DFT results

formula & space group & case & method & remark & result \\
\hline
Pd3Ni3GeSi2 & Pm & +1.5% uniaxial strain along [100] & DFT (PBEsol) & - & volume 12.8 Å³ per atom \\
C3Si2Zr & P3m1, No. 156 & - & DFT-LDA & doubtful & hole mass (harmonic mean over directions) 2.127 m_e \\